Computed values

gaseous Al(C7H11N2)(Me)2 (C7H11N2 has SMILES CN(C)Cc1ccc[n-]1) (from the crystal with space group P21/c, 4 formula units per primitive cell) was studied in rev-vdW-DF2, where its dipole moment μ equals 4.61 D, its average aluminum–nitrogen bond length equals 1.984 Å and its average aluminum–carbon bond length equals 1.971 Å. Within harmonic transition-state theory on rev-vdW-DF2, the reaction AlBr3* → AlBr2* + Br* on Mo(110) (remark: this method missed its lab check on barriers; the barrier may be too low, as DFT didn't follow the whole path; no saddle, as the path falls straight to the products; a reactant or product has no intact minimum) is found to have a common logarithm of the rate constant of the back reaction in s⁻¹ per site, at 300 °C and unit coverages of 8.3.